First-principles data

| Crystal | Symmetry | System | Method | Remark | Result |
|---|---|---|---|---|---|
| Cd3MgS4 | P3m1 | ε_[0001] = -1.5%, uniaxial | HSEsol | - | theoretical band gap Eg 2.52 eV |
| Ir2TaZr | Pm | - | r2SCAN+SOC | - | theoretical band gap Eg 0.00 eV |
| AgBMgO3 | P-1 | - | DD-r2SCANH | - | theoretical band gap Eg 4.32 eV |
| Br2IK | R-3m | - | PBEsol | - | formation energy per atom -1.08 eV atom⁻¹ |
| S3SeZn4 | P-4m2 | external pressure of 16 GPa | CHGNet 0.3.0 (machine-learned potential) | without LO-TO splitting | maximum zone-center phonon frequency (no LO-TO splitting) 366 cm⁻¹ |
| TaCuGe2 | P4/mmm | - | PET-OMAD-S (machine-learned potential) | - | Voigt–Reuss–Hill shear modulus 33.76 GPa; VRH Young's modulus 93.96 GPa; C11 159.0 GPa; C12 148.0 GPa; C13 116.0 GPa; C33 227.2 GPa |
| C2Ge5Sn | Cmm2 | - | OFR2 | - | cell volume per atom 18.0 Å³ per atom |
| HfTiIn | P4/nmm | - | optB88-vdW | - | DOS near EF (about ±0.2 eV) 0.965 states/eV per atom |
| ScCuSeTe | R-3m | - | MACE-MPA-0 (machine-learned potential) | without LO-TO splitting | maximum zone-center phonon frequency (no LO-TO splitting) 243 cm⁻¹ |
| LiSr | P4/mmm | - | PET-OMAD-S (machine-learned potential) | - | cell volume per atom 36.5 Å³ per atom |
| Cu2InTa2 | I4/mmm | - | r2SCAN | - | theoretical density 12.03 g/cm³; mean nearest-neighbour distance 2.758 Å; lattice constant a 3.312 Å; c-axis length 15.19 Å; average of the 13 shortest interatomic distances from the Cu site 2.963 Å |
| GeHf2N | P63/mmc | (0001) biaxial strain, ε = +2.4% | r2SCAN | without LO-TO splitting | maximum zone-center phonon frequency (no LO-TO splitting) 491 cm⁻¹ |